DFT results

Compound; Space group; System; Method; Remark; Result; expt.
monoclinic C7H8N4S; P2_1; external pressure of 1 GPa; GLLB-SC; -; electron band mass 5.99 m0; -
tetragonal Pb2SnMg2Se5; I4mm; -; DFT-PBEsol; -; hole effective mass (harmonic mean over directions) 0.176 m0; -
tetragonal Y2BiO2; I4/mmm; external pressure of 2.5 GPa; DFT-r2SCAN; -; density of states N(E) averaged over approximately EF ± 0.2 eV 0.116 states/eV per atom; -
tetragonal Cd2GeSiP4; I-4; -; DFT-PBEsol; -; enthalpy of formation -0.15 eV/atom; -
monoclinic Cu2HgSnS3Te; Cm; -; DFT-PBEsol; -; "smallest first-neighbour distance of sulfur 2.260 Å; distance from S to its farthest first-shell neighbor 2.587 Å"; -
AlGaS2Te; P43; -; DFT (LDA); -; hole effective mass (harmonic mean over directions) 1.563 m0; -
Mg2C3; Pnnm; -; DFT-PBEsol; -; average volume per atom 12.5 Å3/atom; -
FePd6Cu; P4/mmm; -; PET-OMat-S (machine-learned potential); -; "elastic stiffness c44 84.25 GPa; isotropic Poisson ratio (VRH) 0.336; longitudinal wave velocity of the polycrystalline aggregate 4.491 km/s; transverse sound velocity vt of the polycrystalline aggregate 2.233 km/s; elastic Debye temperature θD 305.4 K"; -
tetragonal CaCuTe2; P4/mmm; -; DFT-r2SCAN; -; "reflectance R at λ = 589 nm 21.54 %; real refractive index (589 nm) 2.251; extinction coefficient at 589 nm 0.952; real refractive index (193 nm) 1.992; extinction coefficient at 193 nm 1.926"; -
orthorhombic Ga2PN; Pmc2_1; -; PET-OMAD-S+D3(BJ) (machine-learned potential); -; "G_Hill 67.48 GPa; VRH Young's modulus 171.1 GPa; isotropic Poisson ratio (VRH) 0.268; hardness (Vickers, empirical estimate) 10.19 GPa; longitudinal wave velocity of the polycrystalline aggregate 6.438 km/s; transverse sound velocity vt of the polycrystalline aggregate 3.627 km/s"; -
cubic RbKHgTe; F-43m; -; optB88-vdW; -; softest optical mode frequency at q = 0 (negative if unstable) 50.41 cm⁻¹; -
CrP2; P-6m2; -; vdW-DF; -; B0 118 GPa; -
tetragonal CsCu2P; I4_1/amd; external pressure of 1 GPa; WC; -; hole effective mass (harmonic mean over directions) 0.742 m0; -
TiV2Mo; Fm-3m; -; MACE-MPA-0 (machine-learned potential); without LO-TO splitting; maximum zone-center phonon frequency (no LO-TO splitting) 276 cm⁻¹; -
perovskite CsCaH3; Pm-3m; -; DFT-PBEsol; -; enthalpy of formation -0.45 eV/atom; -
tetragonal RuCo2AlC; P4/mmm; -; MACE-MPA-0 (machine-learned potential); -; "elastic stiffness c44 76.19 GPa; isotropic Poisson ratio (VRH) 0.305; longitudinal wave velocity of the polycrystalline aggregate 6.740 km/s; transverse sound velocity vt of the polycrystalline aggregate 3.569 km/s; elastic Debye temperature θD 531.1 K"; -
hexagonal barium monosulfide (BaS); P6_3/mmc; +4.5% shear deformation between [0001] and [11-20]; PET-OMat-S (machine-learned potential); -; "total energy per atom referenced to zero strain 4.543 meV atom⁻¹; shearing stress 0.984 GPa"; -
Y2AsSb; R-3m; -; DFT-PBEsol; -; average volume per atom 26.1 Å3/atom; -
orthorhombic Eu2Co3RuSi4; C222; +2% [010] uniaxial strain; DFT-r2SCAN; -; net spin moment 1.37 Bohr magnetons per atom; -
orthorhombic Ba2HgAs2; Cmc2_1; ε_biax = -0.8% in the (001) plane; DFT-HSE06; -; computed min. direct gap 0.643 eV; -
triclinic Si4AsN3O2; P1; P1 ordering, 54% unlike pairs; MACE-MPA-0 (machine-learned potential); -; average volume per atom 14.1 Å3/atom; -
NbPd; P2/m; -; DFT-PBEsol; -; "softest optical mode frequency at q = 0 (negative if unstable) 78.07 cm⁻¹; reflectance R at λ = 589 nm 63.04 %; real refractive index (589 nm) 2.853; extinction coefficient at 589 nm 4.004; real refractive index (193 nm) 1.259; extinction coefficient at 193 nm 2.558"; -
tetragonal La2CoPtC; P4/mmm; -; MACE-MPA-0 (machine-learned potential); -; enthalpy of formation -0.59 eV/atom; -
TaCr2BC; Pmc21; -; RPA@r2SCAN; doubtful: it includes the strain energy of another functional's geometry; enthalpy of formation -0.04 eV/atom; -
inverse perovskite Ti3InN; -; -1.6% [001] uniaxial strain; MS-PBEl; -; "total energy per atom referenced to zero strain -1.617 meV atom⁻¹; applied uniaxial stress (σ > 0 for tension) 0.982 GPa"; -
tetragonal BaAgGa3; I4mm; -; DFT-r2SCAN; -; average volume per atom 23.0 Å3/atom; -
trigonal Nb3CoNi2Si3; P3m1; ε_biax = +0.5% in the (0001) plane; DFT-r2SCAN; doubtful: the average over energy may be far from the value at the Fermi level itself, and can even change the other way; density of states N(E) averaged over approximately EF ± 0.2 eV 0.468 states/eV per atom; -
cubic Sr2FeZnO6; Fm-3m; external pressure of 3 GPa; DFT-PBEsol; -; "density of states N(E) averaged over approximately EF ± 0.2 eV 0.464 states/eV per atom; spin polarization ratio near the Fermi energy -72.10 %; maximum local spin moment 2.301 μ_B"; -
trigonal dithallium sulfide (Tl2S); P-3m1; in the Tl2Se lattice; DFT-r2SCAN; -; computed electronic band gap 0.46 eV; unstrained Tl2S (R-3): band gap = 1.0 eV (approximate)
tetragonal IrTi4Al5; P4/mmm; -; DFT-HSE06; -; enthalpy of formation -0.58 eV/atom; -
orthorhombic Nb3Ru5Ni4; Pmmm; -3% (100) biaxial strain, out-of-plane dimension fixed; DFT-HSE06; -; computed electronic band gap 0.00 eV; -
LiAgAlInS4; I-4; +2.25% shear strain between [001] and [100]; SG4; -; electron band mass 0.26 m0; -